Calculated properties

| formula | case | functional | remark | result |
|---|---|---|---|---|
| gas-phase reaction Ti(iPr)(OMe)3 → Ti(OMe)3 + iPr | - | a collision-limit estimate on PBE0-D3(BJ) | not checked against measurements | maximum possible log10 k∞ at 200 °C, k∞ in s⁻¹ -0.4; maximum possible log10 k∞ at 300 °C, k∞ in s⁻¹ 3.4; maximum possible log10 k∞ at 400 °C, k∞ in s⁻¹ 6.1 |
| the gas-phase reaction YCl3(NMe3) → YCl3 + NMe3 | - | a collision-limit estimate on PBE0-D3(BJ) | not checked against measurements | maximum possible log10 k∞ at 200 °C, k∞ in s⁻¹ 0.3; maximum possible log10 k∞ at 300 °C, k∞ in s⁻¹ 3.5; maximum possible log10 k∞ at 400 °C, k∞ in s⁻¹ 5.7 |
| gas-phase reaction AlHI2 → AlI2 + H | - | a collision-limit estimate on CCSD(T)//PBE0-D3(BJ) | not checked against measurements | maximum possible log10 k∞ at 200 °C, k∞ in s⁻¹ -20.5; maximum possible log10 k∞ at 300 °C, k∞ in s⁻¹ -14.1; maximum possible log10 k∞ at 400 °C, k∞ in s⁻¹ -9.5 |
| the gas-phase reaction MgCp2(NH2Me) → MgCp2 + MeNH2 | - | a collision-limit estimate on PBE0-D3(BJ) | not checked against measurements | maximum possible log10 k∞ at 200 °C, k∞ in s⁻¹ 11.8; maximum possible log10 k∞ at 300 °C, k∞ in s⁻¹ 12.7 |
| gas-phase reaction Ni(C2Me2)(CO)3 → Ni(C2Me2)(CO)2 + CO | C2Me2: 2-butyne | a collision-limit estimate on PBE0-D3(BJ) | not checked against measurements; at the collision or kT/h limit | maximum possible log10 k∞ at 400 °C, k∞ in s⁻¹ 13.1 |
| gas-phase reaction Cr(tfac)3 → Cr(tfac)2 + tfac | tfac: trifluoroacetylacetonato | a collision-limit estimate on r2SCAN-D4//PBE0-D3(BJ) | not checked against measurements | maximum possible log10 k∞ at 200 °C, k∞ in s⁻¹ -17.8; maximum possible log10 k∞ at 300 °C, k∞ in s⁻¹ -10.9; maximum possible log10 k∞ at 400 °C, k∞ in s⁻¹ -6.1 |
| gas-phase reaction SiF3(NH2) → SiF3 + NH2 | - | a collision-limit estimate on CCSD(T)//PBE0-D3(BJ) | not checked against measurements | maximum possible log10 k∞ at 200 °C, k∞ in s⁻¹ -36.9; maximum possible log10 k∞ at 300 °C, k∞ in s⁻¹ -27.4; maximum possible log10 k∞ at 400 °C, k∞ in s⁻¹ -20.7 |
| the gas-phase reaction [InMe2(NMe2)]2 → 2 InMe2(NMe2) | - | a collision-limit estimate on ωB97M-V//PBE0-D3(BJ) | not checked against measurements | maximum possible log10 k∞ at 200 °C, k∞ in s⁻¹ -2.4; maximum possible log10 k∞ at 300 °C, k∞ in s⁻¹ 1.4; maximum possible log10 k∞ at 400 °C, k∞ in s⁻¹ 4.1 |
| gas-phase reaction AlEt3(NHMe2) → AlEt3 + HNMe2 | - | a collision-limit estimate on ωB97M(2)//PBE0-D3(BJ) | not checked against measurements | maximum possible log10 k∞ at 200 °C, k∞ in s⁻¹ 6.2; maximum possible log10 k∞ at 300 °C, k∞ in s⁻¹ 8.4; maximum possible log10 k∞ at 400 °C, k∞ in s⁻¹ 9.9 |
| the gas-phase reaction CrO2(NMe2)2 → CrO2(NMe2) + NMe2 | - | a collision-limit estimate on r2SCAN-D4//PBE0-D3(BJ) | not checked against measurements | maximum possible log10 k∞ at 200 °C, k∞ in s⁻¹ -7.3; maximum possible log10 k∞ at 300 °C, k∞ in s⁻¹ -2.5; maximum possible log10 k∞ at 400 °C, k∞ in s⁻¹ 0.8 |
| gas-phase reaction PbMe4 → PbMe3 + Me | - | a collision-limit estimate on PBE0-D3(BJ) | not checked against measurements | maximum possible log10 k∞ at 200 °C, k∞ in s⁻¹ -6.7; maximum possible log10 k∞ at 300 °C, k∞ in s⁻¹ -2.2; maximum possible log10 k∞ at 400 °C, k∞ in s⁻¹ 0.9 |
| the gas-phase reaction In(tfac) → In + tfac | tfac: trifluoroacetylacetonato | a collision-limit estimate on ωB97M-V//PBE0-D3(BJ) | not checked against measurements; spin-orbit coupling is treated only roughly | maximum possible log10 k∞ at 200 °C, k∞ in s⁻¹ -25.8; maximum possible log10 k∞ at 300 °C, k∞ in s⁻¹ -18.3; maximum possible log10 k∞ at 400 °C, k∞ in s⁻¹ -13.1 |
| gas-phase reaction [Be(OH)2]2 → 2 Be(OH)2 | - | a collision-limit estimate on ωB97M-V//PBE0-D3(BJ) | not checked against measurements | maximum possible log10 k∞ at 200 °C, k∞ in s⁻¹ -4.3; maximum possible log10 k∞ at 300 °C, k∞ in s⁻¹ -0.3; maximum possible log10 k∞ at 400 °C, k∞ in s⁻¹ 2.6 |
| the gas-phase reaction AsCl2(NHtBu) → AsCl2 + NHtBu | - | a collision-limit estimate on ωB97M-V//PBE0-D3(BJ) | not checked against measurements | maximum possible log10 k∞ at 200 °C, k∞ in s⁻¹ -10.2; maximum possible log10 k∞ at 300 °C, k∞ in s⁻¹ -5.0; maximum possible log10 k∞ at 400 °C, k∞ in s⁻¹ -1.3 |
| gas-phase reaction MgCpPh → MgCp + Ph | - | a collision-limit estimate on ωB97M-V//PBE0-D3(BJ) | not checked against measurements | maximum possible log10 k∞ at 200 °C, k∞ in s⁻¹ -17.8; maximum possible log10 k∞ at 300 °C, k∞ in s⁻¹ -11.6; maximum possible log10 k∞ at 400 °C, k∞ in s⁻¹ -7.2 |
| gas-phase reaction V(vinyl)Cl3 → VCl3 + vinyl | - | a collision-limit estimate on r2SCAN-D4//PBE0-D3(BJ) | not checked against measurements | maximum possible log10 k∞ at 200 °C, k∞ in s⁻¹ -5.6; maximum possible log10 k∞ at 300 °C, k∞ in s⁻¹ -1.4; maximum possible log10 k∞ at 400 °C, k∞ in s⁻¹ 1.6 |
| gas-phase reaction Cr(CO)5(thf) → Cr(CO)4(thf) + CO | thf: tetrahydrofuran | a collision-limit estimate on ωB97M(2)//PBE0-D3(BJ) | not checked against measurements | maximum possible log10 k∞ at 200 °C, k∞ in s⁻¹ 2.9; maximum possible log10 k∞ at 300 °C, k∞ in s⁻¹ 5.6; maximum possible log10 k∞ at 400 °C, k∞ in s⁻¹ 7.4 |
| gas-phase reaction SiMe3(CH2Ph) → SiMe3 + CH2Ph | - | a collision-limit estimate on ωB97M-V//PBE0-D3(BJ) | not checked against measurements | maximum possible log10 k∞ at 200 °C, k∞ in s⁻¹ -18.4; maximum possible log10 k∞ at 300 °C, k∞ in s⁻¹ -11.7; maximum possible log10 k∞ at 400 °C, k∞ in s⁻¹ -7.0 |
| gas-phase reaction SiH2 → SiH + H | - | a collision-limit estimate on PBE0-D3(BJ) | not checked against measurements | maximum possible log10 k∞ at 200 °C, k∞ in s⁻¹ -17.5; maximum possible log10 k∞ at 300 °C, k∞ in s⁻¹ -11.6; maximum possible log10 k∞ at 400 °C, k∞ in s⁻¹ -7.5 |
| gas-phase reaction SbH2(OtBu) → SbH2 + OtBu | - | a collision-limit estimate on ωB97M(2)//PBE0-D3(BJ) | not checked against measurements | maximum possible log10 k∞ at 200 °C, k∞ in s⁻¹ -11.9; maximum possible log10 k∞ at 300 °C, k∞ in s⁻¹ -6.6; maximum possible log10 k∞ at 400 °C, k∞ in s⁻¹ -2.9 |
| gas-phase reaction Sn(NHtBu)4 → Sn(NHtBu)3 + NHtBu | - | a collision-limit estimate on r2SCAN-D4//PBE0-D3(BJ) | not checked against measurements | maximum possible log10 k∞ at 200 °C, k∞ in s⁻¹ -4.4; maximum possible log10 k∞ at 300 °C, k∞ in s⁻¹ 0.0; maximum possible log10 k∞ at 400 °C, k∞ in s⁻¹ 3.1 |
| gas-phase reaction GeF4(OH2) → GeF4 + H2O | - | a collision-limit estimate on ωB97M(2)//PBE0-D3(BJ) | not checked against measurements; at the collision or kT/h limit | maximum possible log10 k∞ at 200 °C, k∞ in s⁻¹ 13.0; maximum possible log10 k∞ at 300 °C, k∞ in s⁻¹ 13.1 |
| the gas-phase reaction SiEtF3 → SiF3 + Et | - | a collision-limit estimate on CCSD(T)//PBE0-D3(BJ) | not checked against measurements | maximum possible log10 k∞ at 200 °C, k∞ in s⁻¹ -25.5; maximum possible log10 k∞ at 300 °C, k∞ in s⁻¹ -17.6; maximum possible log10 k∞ at 400 °C, k∞ in s⁻¹ -12.1 |
| gas-phase reaction NbF4(SH) → NbF4 + SH | - | a collision-limit estimate on r2SCAN-D4//PBE0-D3(BJ) | not checked against measurements | maximum possible log10 k∞ at 200 °C, k∞ in s⁻¹ -13.8; maximum possible log10 k∞ at 300 °C, k∞ in s⁻¹ -8.3; maximum possible log10 k∞ at 400 °C, k∞ in s⁻¹ -4.4 |
| gas-phase reaction [Ga(OtBu)3]2 → 2 Ga(OtBu)3 | - | a collision-limit estimate on PBE0-D3(BJ) | not checked against measurements | maximum possible log10 k∞ at 200 °C, k∞ in s⁻¹ -0.8; maximum possible log10 k∞ at 300 °C, k∞ in s⁻¹ 2.9; maximum possible log10 k∞ at 400 °C, k∞ in s⁻¹ 5.5 |
| gas-phase reaction CCl4 → CCl3 + Cl | - | a collision-limit estimate on ωB97M-V//PBE0-D3(BJ) | not checked against measurements | maximum possible log10 k∞ at 200 °C, k∞ in s⁻¹ -13.6; maximum possible log10 k∞ at 300 °C, k∞ in s⁻¹ -8.1; maximum possible log10 k∞ at 400 °C, k∞ in s⁻¹ -4.2 |
| gas-phase reaction Se(vinyl)2 → Se(vinyl) + vinyl | - | a collision-limit estimate on PBE0-D3(BJ) | not checked against measurements | maximum possible log10 k∞ at 200 °C, k∞ in s⁻¹ -13.8; maximum possible log10 k∞ at 300 °C, k∞ in s⁻¹ -8.1; maximum possible log10 k∞ at 400 °C, k∞ in s⁻¹ -4.1 |
| gas-phase reaction Cr(CO)5(py) → Cr(CO)5 + pyridine | py: pyridine | a collision-limit estimate on ωB97M-V//PBE0-D3(BJ) | not checked against measurements | maximum possible log10 k∞ at 200 °C, k∞ in s⁻¹ 4.8; maximum possible log10 k∞ at 300 °C, k∞ in s⁻¹ 7.3; maximum possible log10 k∞ at 400 °C, k∞ in s⁻¹ 9.1 |
| gas-phase reaction AlCl3(CO) → AlCl3 + CO | - | a collision-limit estimate on ωB97M-V//PBE0-D3(BJ) | not checked against measurements | maximum possible log10 k∞ at 200 °C, k∞ in s⁻¹ 12.1; maximum possible log10 k∞ at 300 °C, k∞ in s⁻¹ 13.0 |
| gas-phase reaction BiMe2(hmds) → BiMe2 + hmds | hmds: bis(trimethylsilyl)amido | a collision-limit estimate on CCSD(T)//PBE0-D3(BJ) | not checked against measurements | maximum possible log10 k∞ at 200 °C, k∞ in s⁻¹ -8.0; maximum possible log10 k∞ at 300 °C, k∞ in s⁻¹ -3.0; maximum possible log10 k∞ at 400 °C, k∞ in s⁻¹ 0.5 |
| gas-phase reaction Zr(NMe2)3(hmds) → Zr(NMe2)3 + hmds | hmds: bis(trimethylsilyl)amido | a collision-limit estimate on ωB97M-V//PBE0-D3(BJ) | not checked against measurements | maximum possible log10 k∞ at 200 °C, k∞ in s⁻¹ -30.2; maximum possible log10 k∞ at 300 °C, k∞ in s⁻¹ -21.2; maximum possible log10 k∞ at 400 °C, k∞ in s⁻¹ -14.9 |
| gas-phase reaction [GaFCl2]2 → 2 GaFCl2 | - | a collision-limit estimate on ωB97M(2)//PBE0-D3(BJ) | not checked against measurements | maximum possible log10 k∞ at 200 °C, k∞ in s⁻¹ 2.1; maximum possible log10 k∞ at 300 °C, k∞ in s⁻¹ 5.1; maximum possible log10 k∞ at 400 °C, k∞ in s⁻¹ 7.3 |